## Cu substituting for Al at the Σ5 (310)[001] symmetric tilt grain boundary in θ-CuAl2, 1.1 solute atoms per nm²
r2SCAN meta-GGA results
remark: not checked against measurements; may include another fault beside the boundary
lowest segregation energy relative to the same kind of site in bulk CuAl2 (negative if bound): -0.58 eV